## an adlayer of PF3 on Si-terminated IrSi(011) (axes b < a < c), 1.57 nm² cell
r²SCAN+rVV10//rev-vdW-DF2 results
remark: not checked against measurements; the surface itself rearranges; at best metastable in rev-vdW-DF2; a forced packing, past saturation
mean adsorption energy per adsorbate at 6.4 per nm² (negative values mean binding): -1.03 eV

## Mn substituting for Al at the Σ5 (310)[001] symmetric tilt grain boundary in θ-CuAl2, one solute atom per 0.91 nm²
RPBE results
remark: not checked against measurements
ΔW_sep per solute atom (Rice-Wang), solute at the most stable site of either fracture surface, negative for embrittlement: 0.18 eV

## fluorine-on-oxygen substitutional defect in In2O3 (amorphous), Fermi energy set to the CBM, with respect to ½F2 and ½O2
HSE06 (relaxed in HSE06) results
remark: a learned potential made the glass; not checked against measurements; some sites trap no further electrons
formation energy spread (1σ) over sites at charge +1: 0.34 eV

## a-InGaZnO (In:Ga:Zn = 1:1:4), O atom (bonded to 4 Zn; 3.05 Å from the defect) at an O vacancy (charge +2; the missing O was bonded to 4 Zn; nearest metals Zn at 2.0 Å, Zn at 2.1 Å, Zn at 2.2 Å, Zn at 2.8 Å and Zn at 3.3 Å)
LAK on r²SCAN geometries results
remark: such values missed their lab check; a learned potential made the glass
C_Q(¹⁷O): 2.59 MHz

## OsAl [Pm-3m], r2SCAN structure
r²SCAN with spin–orbit coupling + Boltzmann transport with a constant relaxation time results
remark: the same calculation in r2SCAN missed its lab check on Hall coefficients for a constant mean free path
ordinary Hall coefficient for ω_cτ ≪ 1 at 295 K (R_H < 0 for electrons): 1.46 ×10⁻¹⁰ m³/C

## gaseous HfMe4, name: tetramethylhafnium
r²SCAN-D4//ωB97X-D3(BJ) results
remark: not checked against measurements
first vertical ionization energy: 8.85 eV
adiabatic ionization energy (AIE): 8.46 eV

## tin-doped SiGe (F-43m) with a dopant concentration of 8.7×10²⁰ atoms/cm³ (3.7% of the germanium replaced), neutral dopants arranged periodically in an ordered alloy, fixed undoped r2SCAN cell, without spin-orbit interaction
LAK on r²SCAN geometries results
remark: not checked against measurements
position of the L conduction-band minimum relative to E_c before doping: 0.451 eV
doping-induced shift of the L valley relative to the conduction band edge: 0.014 eV

## HNMe2 adsorbed on amorphous SiO2 with 4.1 Si-CH3 per nm², non-dissociative adsorption, θ = 0.69 nm⁻²
HSE06-D3//r²SCAN+rVV10 results
remark: not checked against measurements; one small patch, and a learned potential made the glass
electronic adsorption energy ΔE_ads, exothermic negative: -0.55 eV

## N vacancy in the near-interface region of Si3N4 on polar-face Al0.25Ga0.75N, interface 2: N-polar Al0.25Ga0.75N(000-1) against Si3N4, site 3.3 Å into Al0.25Ga0.75N with 1 Al and 3 Ga neighbours
HSE06 results
remark: one site in one model; this method missed its lab check; includes rebonding
mass-weighted atomic displacement on charge capture or emission, ΔQ (+1/-1): 8.6 amu^½ Å

## free-standing (111) slab of polar orthorhombic (Pca21) ZrO2 with 5 cation layers, polarization along c, H2O adsorbed on both sides, 6 per side per 46 Å² surface cell
LDA on r²SCAN+rVV10 geometries results
remark: not checked against measurements
energy of the parent bulk crystal relative to the bulk monoclinic (P21/c) phase: 40.1 meV per cation

## gaseous LuBr2, name: lutetium dibromide
ωB97M-V//ωB97X-D3(BJ) results
energy of the relaxed cation relative to the cation at the neutral geometry: -0.13 eV
E(anion//anion) − E(anion//neutral): -0.21 eV

## ZnTe [F-43m], Frank partial at the edge of a vacancy-type faulted loop, 1/3⟨111⟩ partial dislocation, line along ⟨110⟩, fault in the (111) plane, core configuration of lowest energy found, periodic dipoles with 20 Å between cores
HSE06 on r²SCAN geometries results
remark: not checked against measurements; a split core, whose energy depends on the cell
average line energy of the Te- and Zn-terminated dislocation cores, sum of core, elastic strain and fault terms: 0.712 eV/Å

## polar orthorhombic (Pca21) Hf0.5Zr0.5O2 with La on 6.25% of the cation sites and compensating vacancies on 1.56% of the O sites, (001) film at +2% biaxial strain, one quasi-random Hf15Zr15La2O63 cell, single domain, axis 1 the long one and 3 along the polarization as counted from fluorite
r²SCAN+rVV10 results
remark: not checked against measurements
stress-form piezoelectric constant (e33): -2.12 C/m²
stress-form piezoelectric constant (e31): -2.98 C/m²
stress-form piezoelectric constant (e32): -2.08 C/m²
stress-form piezoelectric constant (e15): -0.66 C/m²
stress-form piezoelectric constant (e24): 0.40 C/m²

## interstitial Fe inside the layer in free-standing monolayer 2H-MoSe2
HSE06 results
remark: the same atoms are lower as another defect; a hybrid suits the metal reservoir poorly; not checked against measurements
uncharged-defect formation energy (μ_Fe from bulk bcc Fe): 3.52 eV

## CdCl2-type CoCl2 [R-3m]
rev-vdW-DF2 results
remark: open d shells are described poorly without a U
top of the phonon spectrum, neglecting LO/TO splitting: 256 1/cm
zero-point vibrational energy (ZPVE): 0.031 eV atom⁻¹
S_vib at 298 K per mole of formula units: 101.2 J/(mol K)

## gas-phase reaction AlH2(N(CH3)2) → AlH2 + N(CH3)2
PBE0-D3(BJ) results
remark: not checked against measurements
reaction enthalpy at 298 K: 378.1 kJ/mol
molar reaction entropy at 298 K, 1 bar: 180 J/(mol K)